Compound, Case, Method, Remark, Quadrupole coupling eQVzz/h of ¹⁴N [MHz], Net spin on the atom (in its Voronoi cell) [electrons]
β-Si₃N₄, "magnesium–vacancy complex (Mg_Si–V_N), charge 0, spin 1/2, on the N site with 3 Si at a mean 1.73 Å, about Cs symmetry, nucleus: N with 3 Si at 1.69 to 1.76 Å, 1.69 Å from the atom with the most spin, mean of 2 alike", r2SCAN on HSE06 geometries, this charge is never the stable one, -2.22, 0.027
AlN, "nitrogen vacancy, charge +2, spin 1/2, about C3v symmetry, nucleus: N with 4 Al at 1.83 to 1.92 Å, 1.83 Å from the atom with the most spin, mean of 6 alike", r2SCAN on HSE06 geometries, -, 0.44, 0.020
GaN, "vacancy–hydrogen complex (V_Ga–Hᵢ), charge 0, spin 1, about Cs symmetry, nucleus: N with 3 Ga at 1.93 to 1.94 Å, with the most spin, mean of 2 alike", r2SCAN on HSE06 geometries, -, 3.67, 0.766